- VCuO3 (Im-3, #204), under biaxial strain of +1.6% in the (111) plane: TPSS near-Fermi-level density of states (DOS, window half-width ≈ 0.4 eV) 0.692 states/eV per atom
- Pt2Si3 (P-4c2, #116): DFT-r2SCAN near-Fermi-level density of states (DOS, window half-width ≈ 0.4 eV) 0.346 states/eV per atom
- Ta2HfC (Cmmm, #65), Cmmm ordering, 67% unlike pairs: DFT-PBEsol near-Fermi-level density of states (DOS, window half-width ≈ 0.4 eV) 0.494 states/eV per atom
- SnWS3Se (C2/m): SG4 near-Fermi-level density of states (DOS, window half-width ≈ 0.4 eV) 0.432 states/eV per atom
- Hf4NbCrN6 (Amm2): DFT-PBEsol near-Fermi-level density of states (DOS, window half-width ≈ 0.4 eV) 0.402 states/eV per atom, Hill shear modulus 138.5 GPa, aggregate Young's modulus Y (VRH) 351.1 GPa, νH 0.267, isotropic aggregate VP 6.058 km s⁻¹, S-wave velocity of the polycrystalline material 3.415 km s⁻¹
- Sn6Ag4AuCo (P-3m1, #164): SG4 near-Fermi-level density of states (DOS, window half-width ≈ 0.4 eV) 0.470 states/eV per atom
- AuPt4Mn5 (P4/mmm, #123), opposite spins on successive (110) layers: DFT-HSE06 near-Fermi-level density of states (DOS, window half-width ≈ 0.4 eV) 0.230 states/eV per atom, largest on-site spin moment 4.433 μ_B
- SnScBa2O6 (P4/mmm, #123), P4/mmm ordering, 67% unlike pairs: DFT-PBEsol near-Fermi-level density of states (DOS, window half-width ≈ 0.4 eV) 0.714 states/eV per atom, energy relative to the ordered Fm-3m structure 10.76 meV per atom
- W2V2S5Te3 (Pm), -1.5% biaxial strain in the (100) plane: OFR2 near-Fermi-level density of states (DOS, window half-width ≈ 0.4 eV) 0.538 states/eV per atom
- Co2Cu13 (C2/m, #12): DFT-r2SCAN near-Fermi-level density of states (DOS, window half-width ≈ 0.4 eV) 0.353 states/eV per atom, spin polarisation of the electronic states near the Fermi level -18.89 %, largest on-site spin moment 1.869 μ_B
- Ga7P2Bi4Sb (R3m, #160): DFT-r2SCAN near-Fermi-level density of states (DOS, window half-width ≈ 0.4 eV) 0.083 states/eV per atom
- Co4NbTi2Ge4 (Immm, #71), under biaxial strain of +0.75% in the (010) plane: DFT-r2SCAN near-Fermi-level density of states (DOS, window half-width ≈ 0.4 eV) 0.691 states/eV per atom, total energy per atom referenced to zero strain 1.642 meV per atom, mean in-plane stress (negative in compression) 2.561 GPa
- W4TiSe10 (P-3m1, #164): r2SCAN+rVV10 near-Fermi-level density of states (DOS, window half-width ≈ 0.4 eV) 0.427 states/eV per atom
- Sc6As4TeS (C2/m, #12): DFT-PBEsol near-Fermi-level density of states (DOS, window half-width ≈ 0.4 eV) 0.343 states/eV per atom
- Co4NbTa (P-6m2, #187): HSE12s near-Fermi-level density of states (DOS, window half-width ≈ 0.4 eV) 0.416 states/eV per atom, spin polarisation of the electronic states near the Fermi level 11.77 %, largest on-site spin moment 2.330 μ_B
- AuNi2Cu9 (P4/mmm, #123): r2SCAN-L near-Fermi-level density of states (DOS, window half-width ≈ 0.4 eV) 0.524 states/eV per atom